nitrogen vacancy near the SiO<sub>2</sub>/GaN(1-100) interface, 0.5 Å into the GaN from interface 1 | TASK (remark: one site in one model; one charge is only metastable; the same calculation in HSE06 missed its lab check) | transition level above valence band of GaN (-1/-2): 3.77 eV | transition level above valence band of GaN (-2/-3): 4.37 eV
bare Al(111), ordered monolayer of the thiol C12H10S (R-SH → RS* + ½ H2, R = biphenyl-4-yl), 4.84 molecules per nm², 2 per cell | rev-vdW-DF2 | mean number of bonds to the surface: 2 per molecule | mean bond length from the molecule's S to the surface's Al: 2.51 Å
Ge_Zn-doped MgZnO<sub>2</sub> (Pmc2_1, 3.12% of Zn sites, 6.6×10^20 cm^-3), ordered alloy, periodic array of neutral dopants, at the undoped r2SCAN lattice, site symmetry m, no spin-orbit coupling | r2SCAN (remark: not checked against measurements; another form is close in energy, and other methods may prefer it) | calculated mean energy of the lowest impurity band in the gap (above the valence band edge): 0.09 eV | calculated bottom of the lowest impurity band in the gap (above the valence band edge): 0.02 eV | calculated top of the lowest impurity band in the gap (above the valence band edge): 0.13 eV | filling of the lowest impurity band in the gap: 100 % | share on Ge of the lowest impurity band in the gap: 3 % | share on Ge's neighbors of the lowest impurity band in the gap: 14 %
the reaction Rh(hfac)(CO)2* + H* → Rh(CO)2* + Hhfac* on Rh(100), Hhfac: hexafluoroacetylacetone (enol), hfac: hexafluoroacetylacetonate | RPBE//rev-vdW-DF2 (remark: this method puts whole depositions too far uphill) | reaction energy (each species adsorbed separately): -0.15 eV
CuYP<sub>2</sub>Se<sub>6</sub> (monolayer, CuInP<sub>2</sub>S<sub>6</sub>-type), in a form that is antipolar, with alternate rows of cells reversed, on the polar form's lattice | r2SCAN (remark: not checked against measurements) | energy relative to the polar form: -46.3 meV per 10-atom cell
gas-phase silylation NbCp(CO)4 + SiH4 → Nb(SiH3)(CO)4 + CpH | r2SCAN-D4//ωB97X-D3(BJ) (remark: not checked against measurements; an atom bridges the metal and another atom in the product) | reaction enthalpy at 298 K: 250.1 kJ/mol
[Pd(SO<sub>4</sub>)(OH)(H<sub>2</sub>O)<sub>2</sub>]⁻ in aqueous solution, square planar, singlet, ligand bound by 1 sulfuryl O; ligand, in any protonation state: sulfate | B3LYP-D4/C-PCM with no outer waters | bond length from Pd to the ligand's sulfuryl O: 2.021 Å | bond length from Pd to hydroxide: 1.964 Å | shortest bond length from Pd to water: 2.091 Å | longest bond length from Pd to water: 2.105 Å
amorphous indium-gallium oxide (1:2 In:Ga), O atom (bonded to 1 In and 2 Ga; 3.27 Å from the defect) at interstitial H (charge -1; as H on metal; nearest metals Ga at 1.7 Å, In at 1.9 Å, Ga at 3.0 Å, Ga at 3.3 Å and In at 3.3 Å) | r2SCAN (remark: not checked against measurements; a learned potential made the glass; usually not the lowest form at this charge; without the cell's charged background, about 0.2 eV higher per unit of positive charge; with the core hole its sign may differ) | initial-state O 1s binding-energy shift (relative to its element's mean in the defect-free film): -0.40 eV | initial-state O 1s binding-energy shift (relative to the same atom without the defect): -0.17 eV
monoclinic IGZO (InGaZnO<sub>4</sub>) (#10), substitutional lithium impurity at the zinc site paired with the fluorine interstitial, Ga and Zn ordered in rows, charge +1, spin 3/2, about C1 symmetry, nucleus: O with 2 Ga at 1.85 to 2.10 Å, 3.9 Å from the atom with the most spin | HSE06 | net p spin on the atom (in its PAW sphere): 0.519 electrons
polar orthorhombic (Pca21) HfO<sub>2</sub> with Ti on 12.5% of the cation sites, (001) film at +2% biaxial strain, one quasi-random Hf28Ti4O64 cell, uniform polarization reversal with oxygen crossing the cation planes, through Pbcm | r2SCAN+rVV10 (remark: this method missed its lab check; real films switch at far lower fields) | intrinsic coercive field from the path's steepest slope (forward): 15.3 MV/cm | intrinsic coercive field from the path's steepest slope (backward): 15.2 MV/cm
4H-SiC (P63mc), interstitial Ag, 4H polytype, charge 0, spin 1/2, about Cs symmetry, nucleus: C with 4 Si at 1.88 to 1.90 Å, 2.88 Å from the atom with the most spin, mean of 2 alike | r2SCAN on HSE06 geometries (remark: this charge is never the stable one; in a test radical the isotropic part was over 25% off the all-electron value) | isotropic ¹³C hyperfine coupling a: 20.1 MHz | axial ¹³C hyperfine coupling b (A∥ = a + 2b): 3.16 MHz
ML MoS<sub>2</sub>:O (O in place of S, 0.7 per nm²), recoil ejection of MoO from the surface, kick along the outward normal to the group MoO as a whole with ligands that it shared with its neighbours, which has 5 Mo-S and 2 O-Mo bonds to the surface and whose Mo lies 1.63 Å below the highest atom, 1.40 nm² cell at 0 K | PBEsol on r2SCAN geometries (remark: not checked against measurements) | frozen-atom removal energy (to take neutral MoO far away with every atom frozen): 16.56 eV
otherwise H-covered Si(110), reaction CH3* + H* → CH4(g) (recombinative desorption) at two top atoms that face each other across a trough (Si-CH3 and Si-H), 1.25 nm² cell | HSE06-D3(BJ)//r2SCAN+rVV10 (remark: not checked against measurements) | reaction energy (to the separated products): 2.00 eV | reaction energy (to the adsorbed products, before desorption): 1.87 eV | desorption energy of the gaseous product: 0.13 eV
tetragonal niobium arsenide (NbAs) (#109), free-standing (100) slab, 0.69 nm thick,, 4 atomic layers, with 2.4 N atoms/nm² adsorbed in an ordered layer on the top face, 300 K, current along [001] | PBEsol on rescaled r2SCAN geometries (remark: not checked against measurements; functionals differ widely on its moments) | ballistic conductance per width (Fermi level shifted by -0.2 eV): 1.16 G₀/nm | ballistic conductance per width (Fermi level shifted by -0.1 eV): 0.924 G₀/nm | ballistic conductance per width (Fermi level shifted by +0.1 eV): 0.858 G₀/nm | ballistic conductance per width (Fermi level shifted by +0.2 eV): 1.41 G₀/nm
amorphous gallium-zinc oxide (1:5 Ga:Zn), O atom (bonded to 4 Zn; 2.87 Å from the defect) at interstitial H (charge -1; as H on metal; nearest metals Zn at 1.6 Å, Zn at 1.7 Å, Zn at 2.7 Å, Zn at 2.9 Å and Zn at 3.0 Å) | r2SCAN (remark: such values missed their lab check; a learned potential made the glass; usually not the lowest form at this charge; includes a lasting rearrangement of the glass) | quadrupole coupling C_Q of ¹⁷O: -1.95 MHz | field-gradient asymmetry η: 0.17
an interstitial N2 molecule in amorphous In-Ga-Zn oxide (In:Ga:Zn = 4:1:1) | HSE06 (remark: a learned potential made the glass; not checked against measurements; a lower hop is often missed; one hop doesn't show how mobile it is) | standard deviation over sites beside voids of the lowest single-hop barrier (charge 0, N2 moves to another place): 0.70 eV